[HSE06-D3(BJ)//r2SCAN+rVV10] a-HfO2 with a surface OH coverage of 6.7 per nm², reaction Ge2H6 → GeH2(GeH3)* + H*, 1.19 nm² cell (remark: not checked against measurements; one patch of a glass that a learned potential made; other bonds change too; the product is barely a minimum): reaction energy (from the separated reactants to the adsorbed products) = 0.69 eV